Calculated properties

| compound | space group | system | theory | remark | computed band gap [eV] |
|---|---|---|---|---|---|
| Hf2N2O | P21/m | (010) surface, 3.4 Å film | DFT-LDA | - | 2.07 |
| CaMgAg₂Au₃ | C2, No. 5 | - | HSE12s | - | 0.00 |
| Gd₂Co₂Pb₅Si | Amm2, No. 38 | - | GGA-PBEsol | - | 0.00 |
| LiTlCl₄ | C2/m, No. 12 | - | HISS | - | 3.91 |
| Sc₂BiTe | R-3m, No. 166 | - | GGA-PBEsol | - | 0.00 |
| Sc₆IrSb₂(10-10) slab | P-62m, No. 189 | 13.2 Å film | HSE | - | 0.00 |
| Zn4In2AsPN8 | Pm | - | HSE | - | 2.58 |
| ZrAuAl | F-43m, No. 216 | - | N12 | doubtful: the gap is so narrow that the bands may be crossed or inverted | 0.13 |
| Sr2TeBr2 | R-3m | - | LDA (VWN) | - | 2.72 |
| MgCd₂S₂Te | Cm, No. 8 | - | DFT-LDA | doubtful: the gap is so narrow that the bands may be crossed or inverted | 0.09 |
| Hg₂Zn₃S₄Se | Cm, No. 8 | - | HSE | - | 1.64 |
| HfVS2Se2 | Cm | - | rVV10 | - | 0.00 |